Simulation summary

- Sc2InAlN4 (space group C2/m): G0W0+BSE refractive index at 589 nm with excitons 2.847
- BaZrO3 (barium zirconate) (space group R-3c): G0W0+BSE refractive index at 589 nm with excitons 2.186
- MgCdZn2S4 (space group Amm2): HSE06+BSE refractive index at 589 nm with excitons 2.550
- Sr5MgO6 (space group C2/m): HSE06+BSE refractive index at 589 nm with excitons 2.010